First-principles data

amorphous SiO2 with 4.1 OH per nm², etch step (*O)Si(OH)3 + H2O(g) → *OH + Si(OH)4(g) (H2O breaking the last Si-O back bond; once the site has reacted with 1 H2O), at a site where one Si atom starts bonded to O at 1.61, O at 1.62, O at 1.63, O at 1.64 Å, 1.45 nm² cell | r2SCAN+rVV10 (remark: one patch of a glass that a learned potential made; one site of one small amorphous model; the surface is metastable, as it has a lower form) | bond length of the newly formed O–H bond in the product state 0.97 Å